WMoHf₂O₁₀ in Cm by GGA-PBEsol (remark: doubtful: the cell and its end members may not have kept one structure) => ΔH_mix relative to HfWO₅ (Pm) and HfMoO₅ (Pm) 1.075 meV atom⁻¹